1. Mn₃Pd (space group Pmm2): PET-OMat-S (machine-learned potential) ΔHf 0.08 eV/atom
2. SrCaSb₄O₁₂ (space group P3̄1m): MACE-MPA-0 (machine-learned potential) ΔHf -2.10 eV/atom
3. PbSi₂CGe₂ (space group P3m1): DFT-PBEsol ΔHf 0.25 eV/atom
4. SiGeS4 (space group P21): PBE+D3 (remark: doubtful: it includes the strain energy of another functional's geometry) ΔHf -0.46 eV/atom
5. Ga₃P₂As (space group Imm2): DFT-PBE ΔHf -0.42 eV/atom
6. Ba₂ScNbSe₆ (space group Fm3̄m): DFT-PBEsol ΔHf -1.45 eV/atom
7. AuO₂ (gold dioxide) (space group Cmcm): DFT (LDA) ΔHf 0.11 eV/atom
8. MgCdZnTe₃ (space group P3m1): PET-OMAD-S+D3(BJ) (machine-learned potential) ΔHf -0.43 eV/atom
9. BaZnNF (space group P4/nmm): DFT-PBE ΔHf -1.48 eV/atom
10. MoRu (space group P3̄m1): DFT-PBE ΔHf 0.12 eV/atom
11. Ag₂Ga₃ (space group P3̄m1): DFT-PBEsol ΔHf 0.02 eV/atom
12. W₂VN₃ (space group P6̄): PET-OMat-S (machine-learned potential) ΔHf -0.52 eV/atom
13. Ga₂AlPAs₂ (space group P3m1): DFT-PBEsol ΔHf -0.39 eV/atom
14. MnVAs2Br2 (space group Pm): DFT-PBEsol ΔHf -0.31 eV/atom
15. TaNbVN₃ (space group P6̄m2), P6̄m2-ordered, unlike-pair fraction 14%: PET-MAD-S 1.6 (machine-learned potential) ΔHf -1.33 eV/atom
16. WMo3Se2Te6 (space group Imm2): DFT-PBE (remark: doubtful: it includes the strain energy of another functional's geometry) ΔHf -0.27 eV/atom
17. Y₃ScNi₄Sb₄ (space group P4̄3m): MACE-MPA-0 (machine-learned potential) ΔHf -0.89 eV/atom
18. LiAu₆Cd (space group P4/mmm): DFT-PBEsol ΔHf -0.24 eV/atom
19. SnGeSe2 (space group Cm): revPBE ΔHf -0.34 eV/atom
20. Ag₂NiSn (space group Pm): MACE-MPA-0 (machine-learned potential) ΔHf 0.03 eV/atom
21. TaReS₂Se₂ (space group P3m1): PET-OMat-S (machine-learned potential) (remark: doubtful: it includes the strain energy of another functional's geometry) ΔHf -0.54 eV/atom
22. PbGaAlTe₄ (space group I222): DFT (LDA) (remark: doubtful: it includes the strain energy of another functional's geometry) ΔHf -0.30 eV/atom
23. InGaAlP3 (space group C222): DFT-PBEsol ΔHf -0.38 eV/atom
24. B₅NP₂As₂ (space group R3m): MACE-MPA-0 (machine-learned potential) ΔHf -0.09 eV/atom
25. Ge₂HfZrO₆ (space group R3m): DFT-PBEsol ΔHf -2.51 eV/atom
26. SnMgSe₂ (space group P4mm): rev-vdW-DF2 ΔHf -0.60 eV/atom
27. TlSe (thallium monoselenide) (space group F4̄3m): PET-OMat-S (machine-learned potential) ΔHf -0.19 eV/atom; vs expt.: TlSe (I4/mcm): formation enthalpy -14.65 kcal/mol (298 K)
28. TaCu (space group C2/m): DFT-PBE (remark: doubtful: it includes the strain energy of another functional's geometry) ΔHf 0.28 eV/atom
29. Sc₅Al₃N₈ (space group Pm): DFT-PBE ΔHf -1.57 eV/atom
30. La₂RhCuSb₄ (space group P4̄m2): DFT-PBE (remark: doubtful: it includes the strain energy of another functional's geometry) ΔHf -0.74 eV/atom
31. Mo₂VReS₈ (space group P6̄m2): vdW-DF-C09 (remark: doubtful: it includes the strain energy of another functional's geometry) ΔHf -1.02 eV/atom
32. Hf₂Ti₂VN₅ (space group I4/mmm): DFT-PBE ΔHf -1.56 eV/atom